First-principles data

crystal & case & method & minimum bond length from adsorbed-species platinum to surface silicon [Å] & minimum bond length from adsorbed-species carbon to surface silicon [Å] & maximum Pt–C bond distance in the adsorbate [Å] & maximum C–O bond distance in the adsorbate [Å] \\
\hline
Pt(CH3)2(CO)2 adsorbed on Si-terminated PtSi(011) (axes b < a < c) precovered with 3.8 CH3 per nm² & 1.58 nm² surface supercell & rev-vdW-DF2 & 2.40 & 2.01 & 2.17 & 1.20 \\